Q: What does rev-vdW-DF2 give for NbWS₂Se₂ [P6̄m2]?
A: The DOS within ~0.4 eV of EF is 0.400 states/eV per atom.

Task: estimate the GGA-PBE result for the (112̄0) facet of NbMoN₂ [P6₃/mmc] (7.2 Å slab).
Answer: E_vac − EF 3.90 eV

Task: estimate the WC result for the (112̄0) facet of Si₂CGe [P3m1] (8.5 Å slab).
Answer: E_vac − EF 4.31 eV

Task: estimate the PBE+D3(BJ) result for In_Pb in PbCdSSe [R3m] (1-in-7 replacement).
Answer: computed largest gap near EF 0.230 eV and computed energy gap between occupied and unoccupied states 0.000 eV

Task: estimate the SevenNet-l3i5 (machine-learned potential) result for the (110) surface of half-Heusler ScAuSn [F-43m] (20.7 Å film).
Answer: γ_surf 0.79 J m-2

Task: estimate the GGA-PBEsol result for Al₆PN₅ [Cm].
Answer: density 3.084 g/cm³, average nearest-neighbor distance ⟨dNN⟩ 1.930 Å, cell parameter a 5.559 Å, unit cell dimension b 9.704 Å, lattice parameter c 5.544 Å and lattice angle β of the conventional cell 108.8 °

Experiment gives undoped Si3N4 (amorphous) a band gap of 5.0 eV (approximate value).
Task: estimate the GGA-PBE result for Nᵢ× in beta-trisilicon tetranitride (calculated in a cell of 28 atoms).
Answer: computed largest gap near EF 2.707 eV and computed energy gap between occupied and unoccupied states 0.933 eV

Q: What does PBE+D3(BJ) give for a sheet of VPt3Se8 [P-3m1] (2 layers)?
A: The energy of cleavage is 0.71 J m-2.

Task: estimate the PBE+D3(BJ) result for Nᵢ× in zinc blende gallium mononitride (calculated in a cell of 32 atoms).
Answer: M_tot per cell 1.074 μ_B and maximum local spin moment 0.181 μ_B

Task: estimate the GGA-PBEsol result for Bi_Hf (5-fold site) in hafnium(IV) carbide [P6₃mc] (1-in-16 replacement).
Answer: cell parameter a 3.640 Å, lattice parameter c 10.85 Å, mean dopant–neighbour distance over the 5 closest atoms 2.539 Å and per-atom volume change ΔV/V0 10.26 %

Task: estimate the GGA-PBE result for the (110) surface of MgCdS2 [P4/mmm] (10.6 Å film).
Answer: VBM depth below vacuum 4.84 eV

Q: What does PET-OMat-S (machine-learned potential) give for Sc2GaBAl4N8 [I-4m2]?
A: The K0 is 179 GPa.

Task: estimate the GGA-PBE result for N_O (4-fold site) in InAlO₃ [R32] (4.17% N doping).
Answer: M_tot per cell 1 μ_B and maximum local spin moment 0.471 μ_B

Task: estimate the GGA-PBE result for Se_Sb in In₃P₂Sb [P3m1] (1-in-4 replacement).
Answer: substitutional energy -0.70 eV

Q: What does r²SCAN give for the (100) surface of SnSiO4 [C2] (5.0 Å film) (remark: doubtful: it includes the strain energy of another functional's geometry)?
A: The γ_surf is 1.43 J m-2.

Task: estimate the PET-MAD-S 1.6 (machine-learned potential) result for the (010) facet of zirconium diarsenide [Pnma] (3.6 Å slab).
Answer: γ_surf 0.90 J m-2